Computed values

Compound; Space group; Case; Theory; Remark; Energy of formation [eV/atom]
Hg₂Zn₆S₆TeSe; Pm, monoclinic; -; SCAN+rVV10; doubtful: it includes the strain energy of another functional's geometry; -0.66
Nb₂N₃; Pnma, orthorhombic; -; DFT-PBEsol; -; -1.12
Mg₅HfAg₄; P4/mmm, tetragonal; -; r²SCAN+SOC; doubtful: it includes the strain energy of another functional's geometry; -0.12
ZrTaCo2Ni2; Imm2; -; DFT-r2SCAN; -; -0.18
Ba₃IrO₇; P4/mbm, tetragonal; -; DFT-PBEsol; -; -1.87
Sc₂IrCrO₈; Cmmm, orthorhombic; -; optPBE-vdW; -; -2.33
Sb₄Se₃Te₃; Cm, monoclinic; 2D sheet, 1-layer-thick film; PET-OMAD-S (machine-learned potential); doubtful: it includes the strain energy of another functional's geometry; -0.18
Ba₃LaY₃O₉; R3, rhombohedral; -; mBEEF; doubtful: it includes the strain energy of another functional's geometry; -3.49
BaLa₃Mg₁₀Si₆; I4mm, tetragonal; -; MACE-MPA-0 (machine-learned potential); -; -0.32
Li₆TaNbO₈; P1̄, triclinic; -; RPA@r²SCAN; doubtful: it includes the strain energy of another functional's geometry; -2.59
CuAgIn₂Sb₂S₈; Imm2, orthorhombic; -; PET-OMat-S (machine-learned potential); -; -0.31
Hf₅N₄; I4/m, tetragonal; -; DFT (LDA); doubtful: it includes the strain energy of another functional's geometry; -1.98